At the DFT-LDA level, Na4ICl3 [Pm-3m] shows an energy of mixing from NaCl and NaI in the Fm-3m structure of 62.55 meV/atom.